At the PBEsol level, a (11-20)-oriented surface of Fe3Ti2Sb2 (space group R3m, #160) (6.3 Å film) shows a work function φ of 4.3 eV.
At the AM05 level, a (10-11)-oriented surface of Al2Cu3 (space group R-3m, #166) (4.7 Å film) shows a work function φ of 4.1 eV.
According to v2-sregTM, a (100)-oriented slab of Co5Ta4 (about 12 Å thick ({110} on the underlying cubic axes)) has a work function φ of 4.1 eV.
According to r2SCAN, a (11-20)-oriented surface of InAuHf (space group P-6m2, #187) (4.7 Å film) has a work function φ of 4.5 eV.